Computed values

tetragonal cesium niobate (P4mm) was studied in SCAN+rVV10 (remark: doubtful), where its directionally averaged hole effective mass (harmonic mean) equals 1.573 m_e.
Within DFT-PBEsol, Ga3Al5PAs7 (R3m) is found to have a directionally averaged hole effective mass (harmonic mean) of 0.203 m_e.
Within rSCAN, tetragonal ordered Zr₀.₅Ti₀.₅PdSi (P4̄m2) is found to have a directionally averaged hole effective mass (harmonic mean) of 0.699 m_e.
triclinic Sc₃AuO₆ (P1̄) was studied in DFT-r2SCAN, where its directionally averaged hole effective mass (harmonic mean) equals 1.742 m_e.
Within DFT-r2SCAN, monoclinic calcium pyroniobate (C2/m) (ε_biax = +2% in the (001) plane, all other strains zero) is found to have a directionally averaged hole effective mass (harmonic mean) of 2.355 m_e and a mean in-plane stress (negative in compression) of 3.867 GPa.
C8H6I4 (P-1) (at 4.5 GPa) was studied in r2SCAN+D3(BJ), where its directionally averaged hole effective mass (harmonic mean) equals 0.811 m_e.
hexagonal La₃CuZrS₇ (P6₃) ((101̄0)-plane biaxial strain: +1.2%) was studied in DFT-r2SCAN, where its directionally averaged hole effective mass (harmonic mean) equals 1.738 m_e, its E(ε) − E(0) equals 1.499 meV/atom and its mean in-plane stress (negative in compression) equals 0.817 GPa.
Within rVV10, α-CF4 (C2/c) (at 2 GPa) (remark: doubtful) is found to have a directionally averaged hole effective mass (harmonic mean) of 6.120 m_e.
Within DFT (LDA), SnTeS4 (P2/m) (+4.5% shear strain between [100] and [010]) (remark: doubtful) is found to have a directionally averaged hole effective mass (harmonic mean) of 0.636 m_e.
rhombohedral LuAlH₆ (R3̄m) (at 2 GPa) was studied in r2SCAN+D4 (remark: doubtful), where its directionally averaged hole effective mass (harmonic mean) equals 0.457 m_e.
orthorhombic ordered In₀.₄Al₀.₆As₀.₈Sb₀.₂ (Imm2) (at the lattice parameters of Ga₂Al₃As₄Sb) was studied in DFT-PBEsol (remark: doubtful), where its directionally averaged hole effective mass (harmonic mean) equals 0.179 m_e.
monoclinic SrMg₂PbTe₄ (P2/m) was studied in TASK, where its directionally averaged hole effective mass (harmonic mean) equals 0.478 m_e.
Within DFT-PBEsol, monoclinic Ag₂HgZrS₂Te₂ (C2) is found to have a directionally averaged hole effective mass (harmonic mean) of 0.699 m_e.
monoclinic Bi₂AlS₄I (C2/m) was studied in HLE17 (remark: doubtful), where its directionally averaged hole effective mass (harmonic mean) equals 1.081 m_e.
monoclinic Na₂AuGaF₆ (C2/m) (at the lattice parameters of Ag₂AuGaF₆) was studied in DFT-HSE06 (remark: doubtful), where its directionally averaged hole effective mass (harmonic mean) equals 4.695 m_e.
orthorhombic Cd₂BiPS₆ (Cmc2₁) was studied in DFT-PBEsol (remark: doubtful), where its directionally averaged hole effective mass (harmonic mean) equals 0.884 m_e.
monoclinic C₂H₁₂Ga₂N₂ (P2₁/c) (at 2 GPa) was studied in TM (remark: doubtful), where its directionally averaged hole effective mass (harmonic mean) equals 1.900 m_e.
monoclinic InGa₅Te₃Se₃ (Cm) (ε_biax = +1% in the (001) plane, all other strains zero) was studied in r2SCAN+D3(BJ), where its directionally averaged hole effective mass (harmonic mean) equals 0.433 m_e, its E(ε) − E(0) equals 1.135 meV/atom and its mean in-plane stress (negative in compression) equals 0.721 GPa.
triclinic AlPO₂Se₂ (P1) was studied in MS-PBEl, where its directionally averaged hole effective mass (harmonic mean) equals 1.279 m_e.
Within DFT-r2SCAN, orthorhombic LaCuO₃ (Ama2) is found to have a directionally averaged hole effective mass (harmonic mean) of 2.863 m_e.
orthorhombic YSc₃In₂N₆ (Amm2) ((001)-plane biaxial strain: -2.4%) was studied in vdW-DF-cx (remark: doubtful), where its directionally averaged hole effective mass (harmonic mean) equals 0.639 m_e.
Within PBEsol+D3(BJ), triclinic C₁₈H₁₄O₂S₂ (P1̄) (at 2 GPa) is found to have a directionally averaged hole effective mass (harmonic mean) of 1.335 m_e.
Within DFT-PBEsol, triclinic ZnAl₃AsTe₄ (P1) is found to have a directionally averaged hole effective mass (harmonic mean) of 0.280 m_e.
MgGeAs2 (I-42d) (+2.4% biaxial strain in the (100) plane) was studied in DFT (LDA), where its directionally averaged hole effective mass (harmonic mean) equals 0.113 m_e.
tetragonal RbMg₄Sb₃ (P4/mmm) (+0.5% [001] uniaxial strain) was studied in DFT-PBEsol, where its directionally averaged hole effective mass (harmonic mean) equals 0.528 m_e, its E(ε) − E(0) equals 0.071 meV/atom and its uniaxial stress (tension positive) equals 0.150 GPa.
Within DFT-r2SCAN, La2Y3ScO9 (P3m1) (remark: doubtful) is found to have a directionally averaged hole effective mass (harmonic mean) of 2.994 m_e.
orthorhombic nickel selenite (Pnma) ((001)-plane biaxial strain: -1.5%) was studied in DFT-r2SCAN (remark: not the ground state; doubtful), where its directionally averaged hole effective mass (harmonic mean) equals 1.793 m_e.
rhombohedral RbNa₂Ag₃P₂ (R3̄m) was studied in PBEsol+D3, where its directionally averaged hole effective mass (harmonic mean) equals 0.213 m_e.
tetragonal Pb₄BeS₄Te (I4/m) was studied in DFT-PBEsol, where its directionally averaged hole effective mass (harmonic mean) equals 0.459 m_e.
bronze-phase titanium dioxide was studied in DFT-r2SCAN (remark: doubtful), where its directionally averaged hole effective mass (harmonic mean) equals 3.807 m_e. In experiments on TiO2 (anatase, I41/amd), the hole mass is 0.8 m_e.
rhombohedral barium hafnium sulfide (R3̄) was studied in revTPSS (remark: doubtful), where its directionally averaged hole effective mass (harmonic mean) equals 0.735 m_e.
triclinic C₂₆H₁₂S₈ (P1̄) (at 1 GPa) was studied in r2SCAN+D3(BJ) (remark: doubtful), where its directionally averaged hole effective mass (harmonic mean) equals 0.918 m_e.